Calculated properties

r²SCAN run on Pt replacing Si near the interface of Si3N4 on Si(001), in the silicon, 3.9 Å away from interface 1 (remark: one site in one model; shallow levels aren't counted) finished: stable charge state q for E_F = E_V (Si) = 0.00 e, q at E_F = E_CBM of Si = -1 e
r²SCAN run on S replacing Si near the interface of SiO2 on Si(001), in the silicon, 4.0 Å away from interface 1 (remark: one site in one model; shallow levels aren't counted) finished: stable charge state q for E_F = E_V (Si) = 1 e, q at E_F = E_CBM of Si = 0.00 e
TASK run on an O vacancy near the interface of HfO2/SiO2 on Si(001), 0.9 Å into the amorphous HfO2 from interface 3, the second interface of SiO2 with HfO2, at a site bonded to 2 Hf + 1 Si (remark: one site in one model; shallow levels aren't counted; includes a wider rearrangement of the stack; its rebonding leaves an atom further out short of a bond; a lower structure may be missing) finished: stable charge state q for E_F = E_V (Si) = 2 e, q at E_F = E_CBM of Si = 0.00 e
r²SCAN run on near-interface Si vacancy in Si2N2O/Si(001), 5.2 Å into the Si from interface 1, at a site bonded to 4 Si (remark: one site in one model; shallow levels aren't counted; a nearby site is lower; a lower state of another sort isn't counted) finished: stable charge state q for E_F = E_V (Si) = 0.00 e, q at E_F = E_CBM of Si = -1 e
r²SCAN run on Cl-decorated O vacancy close to the interface of Si4O5N2 on Si(001), in the amorphous Si4O5N2, 0.3 Å away from interface 1 (remark: one site in one model; shallow levels aren't counted; the passivant doesn't stay bonded at the defect; its depth differs with its charge) finished: stable charge state q for E_F = E_V (Si) = 1 e, q at E_F = E_CBM of Si = -1 e
HSE06 run on H_i in the interfacial region of HfO2 on Si(001), 0.5 Å into the Si from interface 2, the lower (001) face of Si against HfO2, bonded to 1 O at charge +1, bonded to 2 Hf at charge -1 (remark: one site in one model; shallow levels aren't counted; its depth differs with its charge) finished: stable charge state q for E_F = E_V (Si) = 1 e, q at E_F = E_CBM of Si = -1 e